Simulation summary

Compound & System & Functional & Bond length from Au to the ligand's O [Å] & Bond length from Au to hydroxide [Å] \\
\hline
aqueous [Au(NO3)(OH)]⁻ & linear, singlet, ligand bound by 1 O; ligand, in any protonation state: nitrate & B3LYP-D4/C-PCM with no outer waters & 2.072 & 1.999 \\